DFT results

Crystal	Space group	System	Theory	Remark	Result	measured
MgPbZn3S5	R3m	-	DFT-LDA	doubtful	hole mass (harmonic mean over directions) 0.528 m_e	-
ZnSiCl6	P3	-	DFT (PBE)	doubtful	hole mass (harmonic mean over directions) 4.391 m_e	-
Li4PbSe2I2	P4/mmm	-	LAK	-	hole mass (harmonic mean over directions) 0.926 m_e	-
LaYTa2O8	P2	+3% shear strain between [010] and [100]	vdW-DF-cx	-	hole mass (harmonic mean over directions) 2.304 m_e	-
Pb2TiSnO6	P4/mmm	-	LAK	-	hole mass (harmonic mean over directions) 0.536 m_e	-
Si3GeN4SeO	P1	-0.75% biaxial strain in the (100) plane	DFT (r2SCAN)	doubtful	hole mass (harmonic mean over directions) 1.876 m_e	-
InLiTe	Pnma	-	DFT-LDA	-	hole mass (harmonic mean over directions) 0.327 m_e	-
BaPbTi2O6	Pmm2	-	DFT (PBE)	doubtful	hole mass (harmonic mean over directions) 0.869 m_e	-
InGaO3	Cm	+0.8% uniaxial strain along [001]	DFT (PBE)	-	hole mass (harmonic mean over directions) 1.944 m_e	-
21R-SiC	-	+4.5% uniaxial strain along [1-100], other dimensions held	DFT (PBE)	-	hole mass (harmonic mean over directions) 0.567 m_e	unstrained SiC (phase not stated): hole mass 1 m_e (mean value)
anti-Ruddlesden-Popper Sr4P2O	I4/mmm	+4.5% biaxial strain in the (001) plane	revPBE+D3(BJ)	-	hole mass (harmonic mean over directions) 0.514 m_e	-
Mg2Cd4S3Se3	P3m1	at 4 GPa	DFT-LDA	-	hole mass (harmonic mean over directions) 0.364 m_e	-
YGa4N5	R-3m	-	DFT (PBE)	doubtful	hole mass (harmonic mean over directions) 0.965 m_e	-
clinopyroxene MgGeO3	C2/c	+3.6% uniaxial strain along [001]	DFT (PBE)	-	hole mass (harmonic mean over directions) 2.110 m_e	-
Bi4PO4I	C2/m	+1.5% biaxial strain in the (001) plane	DFT (PBEsol)	doubtful: the gap is so narrow that the bands may be inverted	hole mass (harmonic mean over directions) 0.656 m_e	-
NaCl-type SrS	-	at 3 GPa	TASK	-	hole mass (harmonic mean over directions) 0.624 m_e	-
LuTaO4	P2/c	-	DFT (PBE)	doubtful	hole mass (harmonic mean over directions) 2.109 m_e	-
HfGe2SiO8	Pmmm	-	DFT (PBE)	-	hole mass (harmonic mean over directions) 1.954 m_e; shear modulus (Hill average) 116.3 GPa; Young's modulus (Hill average) 294.5 GPa	-
hexagonal perovskite CsMgCl3	-	-	DFT (PBEsol)	-	hole mass (harmonic mean over directions) 2.275 m_e	-
KLaZr2O6	I-42m	-1.2% biaxial strain in the (001) plane	DFT (r2SCAN)	-	hole mass (harmonic mean over directions) 1.339 m_e; energy relative to the unstrained cell 3.998 meV/atom; mean in-plane stress, positive in tension -3.655 GPa	-
InGaAl2O6	R3	-3.6% biaxial strain in the (0001) plane	DFT (PBE)	-	hole mass (harmonic mean over directions) 2.123 m_e	-
LiCuO	Cmme	-	DFT (PBE)	-	hole mass (harmonic mean over directions) 0.793 m_e	-
Ag3CuS2	Ibam	-	DFT-LDA	-	hole mass (harmonic mean over directions) 0.981 m_e	-
Ba2SnTiO6	P4/mmm	-0.5% biaxial strain in the (110) plane	DFT (PBE)	doubtful	hole mass (harmonic mean over directions) 1.154 m_e	-